Crystal & System & Functional & Remark & Ionization energy [eV] \\
\hline
BiSBr & sheet & DFT-LDA & - & 6.77 \\
Sb2Te3 & 2D slab & LAK & - & 4.90 \\
HfSe2 & 2D slab & GGA-PBEsol & - & 5.45 \\
HSnPO3 & 2D slab & SCAN & - & 6.43 \\
WS2 & 2D slab & GGA-PBE & - & 5.72 \\
GeBiSbTe4 & 2D slab & optB88-vdW & doubtful & 5.48 \\
ScSbSe2Te & 2D slab & GGA-PBEsol & doubtful & 5.97 \\
SnBi2Se4 & 2D slab & GGA-PBE & doubtful & 4.68 \\
HfSnS4 & sheet & HSE & - & 7.18 \\
HgSnS2 & 2D slab & r²SCAN & doubtful & 5.27 \\
ordered TiS1.5Se0.5 & 2D slab & r²SCAN & - & 5.72 \\
Zr3SSe5 & 2D slab & RPBE & - & 5.60 \\